First-principles data

Compound & Space group & System & Theory & Remark & Defect formation enthalpy ΔH_f [eV] \\
\hline
trigonal TiWSi3C5 & P3m1, #156 & neutral Si vacancy (site 3 of 3), 40 atoms per supercell, pure elements as reference & r²SCAN+SOC & doubtful: it includes the strain energy of another functional's geometry & 4.97 \\
trigonal In3La9O2 & P-3m1, #164 & neutral La vacancy (13-fold site), 28 atoms per supercell, pure elements as reference & GGA-PBEsol & - & 1.45 \\